First-principles data

gas-phase dissociative electron attachment e⁻ + SiH3(Me-amd) → SiH2(Me-amd)⁻ + H, Me-amd: N,N'-dimethylacetamidinato by ωB97M-V//ωB97X-D3(BJ) (remark: not checked against measurements) → thermochemical threshold energy at 0 K 2.31 eV
gas-phase dissociative ionization e⁻ + SiH2Ph → SiHPh + H⁺ + 2 e⁻ by PBE0-D3(BJ)//ωB97X-D3(BJ) (remark: not checked against measurements) → thermochemical threshold energy at 0 K 16.51 eV
gas-phase dissociative electron attachment e⁻ + MeOH → CH3 + OH⁻, parent molecule: methanol by B2GP-PLYP-D3(BJ)//ωB97X-D3(BJ) (remark: not checked against measurements) → thermochemical threshold energy at 0 K 2.05 eV
HOCH⁺ + O + 2e⁻ channel in electron ionization of gaseous HCOOH, parent molecule: formic acid by CCSD(T)//ωB97X-D3(BJ) → thermochemical threshold energy at 0 K 16.35 eV
AlCl(OSiH3) + Cl⁺ + 2e⁻ channel in the electron ionization of gas-phase AlCl2(OSiH3) by PBE0-D3(BJ)//ωB97X-D3(BJ) (remark: not checked against measurements) → thermochemical threshold energy at 0 K 17.84 eV
process e⁻ + Si(SiH3)2 → Si(SiH3) + SiH3⁻ (dissociative attachment, gas phase) by B2GP-PLYP-D3(BJ)//ωB97X-D3(BJ) (remark: not checked against measurements) → thermochemical threshold energy at 0 K 1.40 eV
the gas-phase dissociative electron attachment e⁻ + InMe2(SiMe3) → InMe(SiMe3)⁻ + CH3 by r²SCAN-D4//ωB97X-D3(BJ) (remark: not checked against measurements) → thermochemical threshold energy at 0 K 1.16 eV
gas-phase dissociative electron attachment e⁻ + YCl2(OMe) → YCl2 + OCH3⁻ by PBE0-D3(BJ)//ωB97X-D3(BJ) (remark: not checked against measurements) → thermochemical threshold energy at 0 K 3.47 eV
the gas-phase dissociative electron attachment e⁻ + LaMeCl2 → LaCl2 + CH3⁻ by r²SCAN-D4//ωB97X-D3(BJ) (remark: not checked against measurements) → thermochemical threshold energy at 0 K 2.69 eV
the gas-phase dissociative ionization e⁻ + Hf(MeCp) → Hf⁺ + MeCp + 2 e⁻ by ωB97M-V//ωB97X-D3(BJ) (remark: not checked against measurements; spin-contaminated; an atom's spin-orbit lowering may be too small) → thermochemical threshold energy at 0 K 10.60 eV
RhCl⁺ + H + 2e⁻ channel in electron ionization of gaseous RhHCl by ωB97M-V//ωB97X-D3(BJ) (remark: not checked against measurements) → thermochemical threshold energy at 0 K 11.48 eV
the gas-phase dissociative electron attachment e⁻ + Rh(chd) → Rh⁻ + chd, chd: 1,3-cyclohexadiene by B2GP-PLYP-D3(BJ)//ωB97X-D3(BJ) (remark: not checked against measurements; an atom's spin-orbit lowering may be too small) → thermochemical threshold energy at 0 K 1.18 eV